Computed values

Crystal	Space group	Theory	Remark	Formation energy referenced to the I41/a phases of BaRuO₄ and MgRuO₄ [meV atom⁻¹]
BaMgRu₂O₈	I4̄	LAK	doubtful: it includes the strain energy of another functional's geometry	119.4